{"formula": "Mo2Ru3Ag2Rh", "sg": "Amm2", "case": "on the lattice of Mo2Ru3Ir2Rh", "xc": "r2SCAN+SOC", "density of electronic states g(E) within roughly 0.2 eV on either side of the Fermi level [states/eV per atom]": 0.664}
{"formula": "rhombohedral Ca2Rh3Li", "sg": "#166", "xc": "r2SCAN meta-GGA", "crystal density [g cm⁻³]": 6.157, "avg. NN distance r_NN [Å]": 2.804, "a-axis length [Å]": 5.322, "c [Å]": 13.05, "average Li-site bond length (6 nearest neighbors) [Å]": 2.664}